DFT results

r2SCAN run on Sc5ZrC4 [C2/m] finished: mass per unit volume = 3.85 g/cm^3, ΔE vs. competing phases = 20 meV/atom, E_coh = 6.29 eV per atom, DOS at EF = 0.21 per eV per atom
HSE06 run on orthorhombic LaY2SiO5N [Cmc21, No. 36] finished: computed smallest direct band-gap energy Eg,dir = 4.93 eV, computed SOC-corrected band gap = 4.89 eV
r2SCAN+rVV10 run on monoclinic SbS [C2/c, No. 15] finished: magnetic moment = 0.00 μB per atom
r2SCAN run on orthorhombic BeCN2 [Pbcm, No. 57] finished: volume = 9.3 Å3/atom
r2SCAN run on rhombohedral Rb6OSeF2 [R-3, No. 148] finished: mass per unit volume = 3.10 g/cm^3, ΔE vs. competing phases = 51 meV/atom, E_coh = 2.95 eV per atom
r2SCAN run on Ba2InNb3O10 [Amm2] finished: mass per unit volume = 5.53 g/cm^3, E_coh = 6.27 eV per atom
r2SCAN run on cubic Pt3Pb7 [Im-3m, No. 229] finished: enthalpy of formation = -0.16 eV per atom
DD-r2SCANH with spin-orbit coupling run on CuMg2InSe4 [Cm] finished: computed energy gap = 1.10 eV
r2SCAN+rVV10 run on orthorhombic TlCl [Cmcm, No. 63] finished: enthalpy of formation = -1.20 eV per atom; vs experiment: TlCl (Pm-3m): formation enthalpy = -49.37 kcal/mol (298 K)
r2SCAN run on tetragonal MoSn15Ge32Si16 [P-4, No. 81] finished: magnetic moment = 0.00 μB per atom
r2SCAN run on tetragonal Y3Ni2RhSb3(110) [I-4m2, No. 119], spin polarisation off finished: E_surf = 1.18 J m⁻²
r2SCAN run on tetragonal NbFe2Ni8Ga5 [P4/mmm, No. 123] finished: shear modulus μ = 53 GPa, Young's modulus = 144 GPa